* OH-terminated amorphous SiO2 (4.1 OH nm⁻²), reaction O-[C4H12NSi]* + HfCp(OMe)3 → O-Hf(C5H5)(OMe)2* + [C4H12NSi]OMe (HfCp(OMe)3 = (cyclopentadienyl)trimethoxohafnium) at a full inhibitor layer of bis(dimethylamino)dimethylsilane (bound by SiMe2(NMe2)2 + H* → SiC4H12N* + C2H7N; 2.1 per nm²), A = 1.45 nm², P = 10 Pa: transition-state theory on optB88-vdW//r²SCAN+rVV10 (remark: not checked against measurements; an unconfirmed saddle; one patch of a glass that a learned potential made; the slab has a lower form; with estimated vibrations) log10 k_fwd (k_fwd in s⁻¹, adsorbed reactant) at 250 °C -8.1
* OH-terminated amorphous HfO2 (6.7 OH nm⁻²), reaction O-[C3H9Si]* + Hf(MeCp)2Me(OMe) → O-Hf(MeCp)2(OMe)* + [C3H9Si]Me (Hf(MeCp)2Me(OMe) = methoxo(methyl)bis(methylcyclopentadienyl)hafnium) at a full inhibitor layer of (dimethylamino)trimethylsilane (bound by SiMe3(NMe2) + H* → SiC3H9* + C2H7N; 2.5 per nm²), less one molecule per cell,, A = 1.19 nm², P = 10 Pa: transition-state theory on HSE06-D3(BJ)//r²SCAN+rVV10 (remark: not checked against measurements; an unconfirmed saddle; one patch of a glass that a learned potential made; with estimated vibrations) log10 k_fwd (k_fwd in s⁻¹, adsorbed reactant) at 250 °C -21.1
* bare (0001) face of ruthenium, reaction [C2H3O2]* + HfCp(OMe)3 → OMe* + [C2H3O2]Hf(C5H5)(OMe)2* (HfCp(OMe)3 = (cyclopentadienyl)trimethoxohafnium) at a full inhibitor layer of acetic acid (bound by AcOH → C2H3O2* + ½ H2; 7.6 per nm²), less one molecule per cell,, A = 1.57 nm², P = 10 Pa: transition-state theory on rev-vdW-DF2//r²SCAN+rVV10 (remark: not checked against measurements; from a constrained structure, not a true saddle; with estimated vibrations) log10 k_fwd (k_fwd in s⁻¹, adsorbed reactant) at 250 °C -0.9
* bare (110) face of tungsten, reaction Ru(EtCp)2 → Ru(EtCp)* + EtCp* (Ru(EtCp)2 = bis(ethylcyclopentadienyl)ruthenium) at a full inhibitor layer of butanal (bound by butanal → C4H7O* + ½ H2; 4.0 per nm²), A = 1.48 nm², P = 10 Pa: transition-state theory on optB88-vdW//r²SCAN+rVV10 (remark: not checked against measurements; from a constrained structure, not a true saddle; the inhibitors move aside, over an unknown barrier; with estimated vibrations) log10 k_fwd (k_fwd in s⁻¹, adsorbed reactant) at 250 °C -40.4